Computed values

rhombohedral RuTa$_2$ZrBa$_4$O$_{12}$ in R-3m by r2SCAN (remark: doubtful) -> hole mass (harmonic mean over directions) 7.901 m_e
Na2SnI3Cl in Amm2 by TASK -> hole mass (harmonic mean over directions) 1.155 m_e
rhombohedral MgCaLi$_2$Br$_6$ in R3 by PBEsol -> hole mass (harmonic mean over directions) 0.920 m_e
monoclinic BiSbSe$_3$ in Cm by r2SCAN -> hole mass (harmonic mean over directions) 0.718 m_e
monoclinic lanthanum orthoantimonate (LaSbO$_4$) in C2/c by PBEsol (remark: doubtful) -> hole mass (harmonic mean over directions) 1.857 m_e
rhombohedral Mo$_2$Nb$_2$O$_{11}$ in R-3m by HSE12 (remark: doubtful) -> hole mass (harmonic mean over directions) 2.035 m_e
triclinic Hg$_3$Cd$_3$S$_2$Se$_4$ in P1 by r2SCAN (remark: doubtful: the gap is so narrow that the bands may be inverted) -> hole mass (harmonic mean over directions) 0.091 m_e
monoclinic Hg$_3$MgO$_2$S$_2$ in C2 by HSE06 -> hole mass (harmonic mean over directions) 0.257 m_e, energy of mixing from Hg2OS and Mg2OS in the I-42d structure -11.97 meV/atom